| Compound | Case | Method | Remark | Result |
|---|---|---|---|---|
| amorphous In-Ga-Zn-O (In:Ga:Zn = 1:2:1) | In atom (bonded to 5 O; 3.74 Å from the defect) at an O vacancy holding one H (charge -1; as H on metal; the missing O was bonded to 1 Ga and 3 Zn; nearest metals Zn at 1.7 Å, Zn at 1.8 Å, Zn at 2.3 Å, Ga at 2.8 Å and In at 3.5 Å) | LAK on r2SCAN geometries | such values missed their lab check, which had only other elements; a learned potential made the glass; metals trap two of the electrons, and in HSE06 such forms are almost never as stable as charge +1 | ¹¹⁵In NMR quadrupolar coupling parameter C_Q -150 MHz |
| GaN(0001), with three F for every four top Ga atoms | etch step *GaF + HF(g) → *GaF-F + H (on 1 N) (HF splitting its H-F bond), at a site where one N atom starts bonded to Ga at 1.95, Ga at 1.95, Ga at 1.95, Ga at 1.97 Å, 1.05 nm² cell | ωB97M-V//r2SCAN+rVV10 | not checked against measurements; the polar slab has an unscreened field | initial-state adsorption energy E<sub>ads</sub> (negative values indicate binding) -1.18 eV; reaction energy with the separated reactants as the zero of energy -0.53 eV |
| isolated neutral Cu–La atom pair | most stable electronic state found | scalar-relativistic r2SCAN | - | HOMO energy at 2.2 Å -3.09 eV |
| monoclinic hafnium oxide | Sn diffusing interstitially, path: the lowest for long-range travel within one plane, charge +4 | r2SCAN meta-GGA | a rival form or path lies close; not checked against measurements | ΔP<sub>min</sub>, lowest principal value of the transition-state elastic dipole tensor less the orientational average of the ground-state one (P > 0 for expansion) 2.0 eV; intermediate principal value of the saddle-point elastic dipole tensor relative to the orientation-averaged ground state (positive = expansive) 10.4 eV; largest principal value of the saddle-point elastic dipole tensor relative to the orientationally averaged ground-state dipole tensor (positive for lattice expansion) 20.4 eV |
| 4H-silicon carbide | Va<sub>Si</sub>-F<sub>i</sub>, 4H polytype, charge -1, spin 1, on the hexagonal site of Si, about Cs symmetry, nucleus: Si with 4 C at 1.82 to 1.90 Å, 1.82 Å from the atom with the most spin, mean of 4 alike | HSE06 hybrid DFT | the isotropic part lacks core polarization | ²⁹Si A-tensor principal component of least magnitude 12.3 MHz; intermediate-magnitude principal value of the ²⁹Si hyperfine tensor 12.6 MHz; ²⁹Si A-tensor eigenvalue of greatest magnitude 13.2 MHz |
| diamond(111) with 1 ML of H (one on each surface C atom) | band of the rock of CH3 bonded to Si (mixed with the motion of the slab's own bonds; the higher in wavenumber of 2 such; 3 modes per cell) at the reacting site after the step C-H* + SiMe3(NMe2) → C-SiMe3* + HNMe2, 0.9 nm² per periodic cell | r2SCAN+rVV10 | the product may have lower forms; less sure, as it couples to atoms that were held | intensity-weighted ⟨ν̃_harm⟩ 856 1/cm |
| amorphous InGaZnO4 (cooled at 270 K/ps) | O atom (bonded to 1 In, 1 Ga and 2 Zn; 3.86 Å from the defect) at interstitial H (charge -1; as H on metal; nearest metals Zn at 1.7 Å, In at 2.0 Å, Zn at 2.1 Å, Ga at 2.7 Å and Ga at 3.4 Å) | HSE06 on r2SCAN geometries | such values missed their lab check; a learned potential made the glass; usually not the lowest form at this charge | C_Q(¹⁷O) -2.37 MHz |
| amorphous Si4O5N2 | one HCl molecule, at one cell's bottleneck, in a ring of 7 Si, 3 N and 4 O atoms, centred 2.23 Å from the nearest atom of the undisturbed glass, closest contact H to O 1.62 Å | PBE0-D3(BJ) on r2SCAN+rVV10 geometries | not checked against measurements; a learned potential made the glass; for the intact gas, which may also react with the glass; the top is approximate, as no saddle converged | permeation energy barrier ΔE<sub>perm</sub> (top of the easiest pathway through the glass, with the free gas as zero) 1.24 eV; overall diffusion barrier along the optimal minimum-energy path (MEP) through the glass, referenced to the lowest-energy site 1.45 eV |
| rocksalt-structured AlN with 6.25% of its cation sites taken by Zn and 2.08% by Mo | zero external stress, random alloy modelled by one Al<sub>44</sub>Zn<sub>3</sub>MoN<sub>48</sub> SQS | r2SCAN+rVV10 | - | ECN(Al) 5.9; mean Al bond length 2.023 angstrom; ECN(Zn) 5.9; mean Zn bond length 2.116 angstrom; ECN(Mo) 5.7; mean Mo bond length 2.006 angstrom |
| clean (2×2)-reconstructed AlN(000-1) with aluminum adatoms | neutral Ga atom on Al's site, in-plane supercell area 1.00 nm² | rev-vdW-DF2//r2SCAN+rVV10 | r2SCAN+rVV10 missed its lab check | segregation energy from the sixth atomic layer to an adatom's place (negative if favourable) -0.50 eV; segregation energy from the sixth atomic layer to the second atomic layer, negative if favourable -0.12 eV; energy change on moving the atom from the sixth to the fourth layer 0.00 eV |
| bare W(110) | reaction [C5H14NSi]* + HfCp2Me2 → Me* + [C5H14NSi]Hf(C5H5)2Me* (HfCp2Me2 = bis(cyclopentadienyl)dimethylhafnium) at a full inhibitor layer of (dimethylamino)trimethylsilane (bound by SiMe3(NMe2) → SiC5H14N* + ½ H2; 2.0 per nm²), 1.48 nm² cell, gas at 10 Pa | transition-state theory on optB88-vdW//r2SCAN+rVV10 | not checked against measurements; from a constrained structure, not a true saddle; other bonds change too; the product can fall back, so it assumes a further step that takes 1 s; with estimated vibrations | log10(net TOF / s⁻¹) at 150 °C, without competing reactions -17.7; log10(net TOF / s⁻¹) at 250 °C, without competing reactions -15.1; log10(net TOF / s⁻¹) at 350 °C, without competing reactions -14.5 |
| MeOH adsorbed on a free monolayer of MoS2 | coverage 0.72 × 10¹⁴ cm⁻², molecular state | RPA+rSE@PBEsol//r2SCAN+rVV10 | not checked against measurements | energy of adsorption, negative when adsorption is favorable -0.24 eV |
| interstitial Ca impurity in hydrogenated silicon nitride dielectric (amorphous SiN:H, [H] = 20 at.%) | q = +2 e, Fermi level in mid-gap, arithmetic mean over the global-minimum sites of the cells | HSE06 on r2SCAN geometries | not checked against measurements; the glass is a bond-switching model; the guest binds to a flaw of the glass in some cells | dissolution energy with respect to a free Ca atom -3.42 eV |
| amorphous Ga-Zn oxide (Ga:Zn = 1:5) | O atom (bonded to 4 Zn; 2.81 Å from the defect) at an O vacancy (charge 0; the missing O was bonded to 2 Ga and 1 Zn; nearest metals Ga at 1.4 Å, Ga at 1.6 Å, Zn at 1.7 Å, Zn at 3.3 Å and Zn at 3.4 Å) | r2SCAN meta-GGA | such values missed their lab check; a learned potential made the glass | C_Q(¹⁷O) 1.64 MHz; asymmetry parameter η of the electric field gradient tensor 0.49 |
| the Si vacancy on Ni-terminated δ-Ni2Si(100) | ideal cut, lowest-energy termination | RPBE | the same calculation in r2SCAN missed its lab check on pure metals' adatoms; its lowest form is Ni vacancy plus Ni on Si's site; a lower path may exist | energy barrier for migration transverse to [010] from the lowest metastable minimum on the path 2.17 eV |
| diamond cubic silicon | F<sub>Si</sub> | r2SCAN with HSE06 band edges | such peaks were too low in GaN | luminescence peak if a centre of charge +1 captures an electron radiatively 0.53 eV |